Calculated properties

short-circuited TiN(111)/Pca2_1-Hf0.5Zr0.5O2(001)/TiN(111) heterostructure with each electrode terminated by its Ti plane, 8 cation planes thick, ordered alloy, rock-salt TiN strained to fit the film, abrupt single-domain model, polarization counted from cubic fluorite, with 1/6 O removed for each outermost cation at its top interface, polarized away from the top interface | RPBE on r2SCAN+rVV10 geometries (remark: not checked against measurements; the film became distorted at an interface; the reference film became distorted at an interface; includes any change in the interface's reconstruction) | energy change from the stoichiometric interface (relative to O2 at 0 K, uncorrected) 4.98 eV per O removed
elementary step N2* → 2N* on the Ir(111) surface | rev-vdW-DF2 (remark: not checked against measurements) | reaction energy (each species adsorbed separately) -0.07 eV